Computed values

With LAK, we obtain for zinc-blende Si0.5Ge0.5 (remark: doubtful: it includes the strain energy of another functional's geometry) an energy relative to the wurtzite structure of -18.12 meV/atom.